Computed values

## Re3Mn [P63/mmc]
r²SCAN, with independent particles results
extinction coefficient k of the film at 365 nm: 3.72
refractive index n of the film at 365 nm: 3.24

## monoclinic Mo3Cs2O10 [C2/c]
HSE06 results
magnetization M: 0.0 Bohr magnetons per atom

## rhombohedral WB6C6N6 [R-3], temperature: 300
Boltzmann equation in PET-MAD, on a structure that the potential relaxed and DFT didn't results
κC/(κP + κC) at room temperature (phonon BTE, ML potential): 1.02 %
4-phonon scattering normalised by total scattering for heat-transporting modes at room temperature (phonon Boltzmann equation, MLFF): 1.9 %
phonon mean free path at 50% cumulative lattice thermal conductivity at room temperature (BTE, machine-learning potential): 76.8 nm
lattice thermal conductivity along the a axis at room temperature from the Boltzmann transport equation with a machine learning interatomic potential: 101.07 W/m-K
κ_lat along the b axis at room temperature from the phonon Boltzmann equation with a machine-learned potential: 101.07 W/m-K
κph ∥ c (300 K, BTE, ML potential): 19.41 W/m-K

## KAl3SnP4 [P3m1]
HSE06 results
calculated band gap: 1.7 eV

## rhombohedral Ti2BiAgO6(2-1-13) surface [R3]
r2SCAN results
E_surf: 0.9 J/m2

## rhombohedral Ga12CdCs4Sb6P4 [R-3]
r2SCAN results
V/N: 26 A^3/atom

## tetragonal Cu2PbO4 [I41/a]
r²SCAN+U results
density ρ: 8.67 g/cm3
energy relative to competing phases: 10 meV atom⁻¹

## tetragonal ScTe4 [P4/mcc]
r²SCAN+rVV10 results
shear modulus μ: 21 GPa
Young's modulus: 51 GPa

## orthorhombic VTh2N3 [Immm]
r2SCAN results
V/N: 15 A^3/atom

## orthorhombic AlHg2CuTe4 [Pmn21]
AMSET without the carriers' screening of phonons (r²SCAN's bands fitted to HSE06's, with spin-orbit coupling) results
μh (AMSET, 600 K): 23 cm²/(V s)
p-type PF_max (AMSET, 600 K): 11.8 μW/(cm K²)
S (AMSET, p = 10¹⁹ cm⁻³, T = 600 K): 349 uV/K
peak p-type ZT at 600 K with an assumed lattice thermal conductivity: 0.44
hole drift mobility along the second-best axis at T = 600 K from AMSET: 21 cm²/(V s)
1/τ_POP (holes, pure crystal, 600 K): 126.5 per ps

## Ba2PtTiO6 [Fm-3m]
r²SCAN, averaged at 300 K, over all directions results
average hole effective mass: 2.53 m0

## triclinic copper titanate [P-1], gap: HSE06, wavelength: 193, thickness: 500
r²SCAN+U with independent particles and HSE06's gap, at long wavelengths results
zero-frequency IPA refractive index n(0): 2.24
IPA birefringence Δn(0) in the static limit: 0.238

## Bi2CdSe2S2 [R-3m], (0001) surface
r²SCAN+D4 results
E_surf: 0.1 J/m2

## monoclinic CdRhBa2 [P21/m]
r2SCAN results
magnetization M: 0.0 Bohr magnetons per atom

## monoclinic FeTi4Ge2TaO16 [C2/m]
r²SCAN+U results
V/N: 10 A^3/atom

## tetragonal lithium beryllium silicate [I-4], temperature: 300, mass of: Be, mass: 183.8
Boltzmann equation in r²SCAN, with Be's mass set to 183.8 results
relative coherence contribution to the lattice thermal conductivity at room temperature (BTE, r2SCAN, one element's mass changed): 1.55 %
r2SCAN BTE 4ph share of heat-carrying phonon scattering at room temperature with mass substitution on one element: 2.8 %
phonon mean free path at 50% cumulative lattice thermal conductivity at room temperature (BTE, r2SCAN, one element's mass changed): 120.7 nm
κL along a at room temperature (BTE, r2SCAN, one element's mass modified): 16.70 W/m-K
b-axis lattice thermal conductivity at room temperature (BTE, r2SCAN) with the atomic mass of one element changed: 16.70 W/m-K
κL along c at room temperature (r2SCAN BTE, mass of one atomic species changed): 20.42 W/m-K

## 4H-aluminum nitride
r2SCAN results
E_f: -1.6 eV/atom
experiment: AlN (hexagonal, P63mc): formation enthalpy -318 kJ/mol (298 K)

## hexagonal La4BaSi3O13 [P63]
HSE06 results
calculated band gap: 6.5 eV

## tetragonal scandium tantalate [I-4m2]
r2SCAN results
remark: without LO-TO splitting
highest-frequency Γ mode without LO–TO splitting: 685 cm-1

## orthorhombic BaRbAsSe4 [Pnma]
r²SCAN+rVV10 results
V/N: 33 A^3/atom

## AlCrV2O8 [C2/m]
r²SCAN+U results
shear modulus μ: 70 GPa
Young's modulus: 174 GPa

## Li2Ca3O4 [R-3m], (10-17) surface
r2SCAN results
E_surf: 0.7 J/m2

## triclinic Rb5Ge2H4 [P-1]
r2SCAN results
density ρ: 2.09 g/cm3
energy relative to competing phases: 134 meV atom⁻¹
cohesive energy of the solid: 2.01 eV/atom
electronic DOS g(EF): 0.28 per eV per atom

## LuS2 [Immm]
r2SCAN results
E_f: -1.9 eV/atom

## monoclinic GaMn3BaKAs4 [P2]
r2SCAN results
V/N: 24 A^3/atom

## monoclinic ReMoCaKO8 [P2/c]
r2SCAN results
magnetization M: 0.0 Bohr magnetons per atom

## SrNi6Al6TiO18 [R-3]
r²SCAN+U results
maximum local magnetic moment: 1.65 μB
magnetisation μ0M: 0.00 T
energy by which FM order is favored over the best competing order: -40.7 meV per magnetic atom

## tetragonal Cd2AsI [P-4m2]
r²SCAN+rVV10 results
magnetization M: 0.0 Bohr magnetons per atom

## BaTiOF4 [Pc]
r²SCANh results
calculated lowest direct bandgap: 5.67 eV
density ρ: 4.73 g/cm3

## monoclinic chromium(II) fluoride [P21/c]
Boltzmann equation in the hybrid HSE06 results
relative weight of the Wigner coherence term in κ_lat at room temperature (BTE with the HSE06 hybrid functional): 5.14 %
mean relative phonon linewidth at room temperature (HSE06): 2.9 %

## orthorhombic Fe6GeTe6S2 [C222]
r²SCAN+DMFT at 600 K with a fixed double counting, paramagnetic, with an assumed rate for phonons results
remark: with mostly assumed scattering
electrical resistivity at 600 K from dynamical mean-field theory: 345 μΩ-cm
thermopower S (DMFT, PM phase, 600 K): 23 uV/K

## monoclinic MoV7Nb3Ti [Cm]
r2SCAN results
magnetization M: 0.0 Bohr magnetons per atom